| Compound | System | Functional | Remark | Result |
|---|---|---|---|---|
| SrTiO<sub>3</sub> in its perovskite form | (111) film clamped to the lattice of BaSnO3, space group Cc, pseudocubic axes a ≤ b ≤ c | PBEsol on r2SCAN+rVV10 geometries | not checked against measurements | avg. O Born effective charge (BEC, aa component) -2.72 e; bb component of the Born effective charge tensor averaged over O sites -2.76 e; average Born effective charge of O along the c axis -2.77 e |
| monoclinic P21/c ZrO<sub>2</sub> with 6.25% cation-site La doping and 1.56% of O sites vacant for charge compensation | polar-phase (001) in-plane lattice, ε<sub>∥</sub> = -2%, this phase in its lowest-energy epitaxial orientation, single quasirandom Zr<sub>30</sub>La<sub>2</sub>O<sub>63</sub> supercell | r2SCAN+rVV10 | - | ρ 6.055 g cm⁻³; effective polar optical phonon frequency 351 cm^-1 |
| amorphous InGaZnO_x (In/Ga/Zn molar ratio 2/1/1) | Zn atom (bonded to 5 O; 2.78 Å from the defect) at an O vacancy holding two H (charge +2; as one H on metal and a hydroxyl; the missing O was bonded to 4 In; nearest metals In at 2.0 Å, In at 2.3 Å, In at 2.4 Å, In at 2.7 Å and In at 3.6 Å) | DFT-r2SCAN | such values missed their lab check; a learned potential made the glass | ⁶⁷Zn C_Q 13.6 MHz; η<sub>Q</sub> 0.26 |
| zinc blende Al0.75Sc0.25N with Ge on 18.8% of the cation sites and compensating vacancies on 6.25% of the cation sites | stress-free, one quasi-random Al24Sc12Ge9N48 cell | DFT-r2SCAN | not checked against measurements | relative energy with respect to the wurtzite phase 65.3 meV per formula unit |
| thermal atomic layer deposition of ruthenium from (p-cymene)(1,3-cyclohexadiene)ruthenium and N<sub>2</sub>H<sub>4</sub> on the Ru(0001) surface | doses: 10 Pa for 2 s then 100 Pa for 10 s, with 5 s purges, chd: 1,3-cyclohexadiene, cymene: p-cymene | a mean-field microkinetic model on optB88-vdW//rev-vdW-DF2 (worse than guessing on published processes) | this model missed its lab check; the model has no sink for the precursor's carbon, so any that stays limits growth; no sign that the precursor is stable | ALD process window, max. temperature (50–400 °C scanned) 400 °C |
| free-standing 2H-WSe<sub>2</sub> monolayer containing Hf_W beside V_Se | - | rev-vdW-DF2 | a lower bound, as the guest's own compounds aren't counted; not checked against measurements | zero-charge defect formation energy, tungsten-rich growth conditions, bulk hcp Hf as reference phase 1.05 eV; zero-charge defect formation energy, selenium-rich growth conditions, bulk hcp Hf as reference phase 0.31 eV |
| AlN, layered hexagonal, buckling suppressed by constraint, Lu dopant on 16.7% of cation sites | fully relaxed Al<sub>40</sub>Lu<sub>8</sub>N<sub>48</sub> supercell, one special quasi-random structure | HSE06 on r2SCAN+rVV10 geometries | not checked against measurements | relative energy with respect to the wurtzite phase 204.8 meV per formula unit |
| hydroxylated rutile SnO<sub>2</sub>(110) with 4.7 on-top OH and 4.7 bridging OH per square nanometre | reaction O-H* + GaEt3 → O-GaEt2* + C2H6 (first ligand exchange), 1.29 nm² supercell | rev-vdW-DF2//r2SCAN+rVV10 | not checked against measurements; other bonds change too; sensitive to the slab's thickness | reaction energy ΔE, separated reactants → separated products -1.94 eV; reaction energy excluding product desorption (separated reactants to adsorbed products) -2.13 eV; desorption energy E<sub>des</sub> (gaseous product) 0.20 eV |
| gaseous WH2Cl4 | name: tetrachlorodihydridotungsten | ωB97M-V//ωB97X-D3(BJ) | - | proportion of W 5d character in the extra electron's orbital in the optimised anion structure 73 %; proportion of Cl 3p character in the extra electron's orbital in the optimised anion structure 24 %; RMS radius of the excess-electron orbital in the relaxed anion 1.6 Å |
| 180°-twisted SnSe<sub>2</sub> bilayer shifted halfway from AbC AcB to AbC BaC stacking | under -4% biaxial strain, stacking listed bottom to top, anions in uppercase | r2SCAN+rVV10 | not checked against measurements | energy difference relative to the AbC AcB stacking configuration 14.73 meV per unit cell; vertical separation between the closest atomic planes of neighboring layers 3.315 Å |
| gas-phase reaction Ga(NEtMe)3 → Ga(NHMe)(NEtMe)2 + C2H4 | - | transition-state theory on PBE0-D3(BJ) | not checked against measurements | log10 of the HPL rate constant k∞ in s⁻¹ at 200 °C -15.8; log10 of the HPL rate constant k∞ in s⁻¹ at 300 °C -10.7; log10 of the HPL rate constant k∞ in s⁻¹ at 400 °C -7.2 |
| polar o-phase (Pca21) HfO<sub>2</sub> (010) film with 5 layers of metal ions and vacuum on both sides | bare slab, polar direction along c | LDA on r2SCAN+rVV10 geometries | not checked against measurements; it may have no barrier to the lower form; only metastable | surface energy per unit area (mean of both faces) 2.28 J m⁻²; total energy relative to the bulk m-phase (P21/c) 797.8 meV per cation; magnitude of the vacuum-level offset between the two faces 0.03 eV |